Q: What does r²SCAN give for Rb2Au3 (space group Immm, #71)?
A: The ρ(300 K) is 18 μΩ·cm.

Task: estimate the r²SCAN result for CsSnBi (space group P63mc, #186).
Answer: magnetization M 0.0 μB/atom

Q: What does r2SCAN+rVV10 give for MgSi2B2 (space group P-3m1, #164)?
A: The bulk elastic modulus is 97 GPa.

Q: What does HSE06 give for AlSi4C4N (space group R3m, #160)?
A: The theoretical energy band gap is 2.1 eV.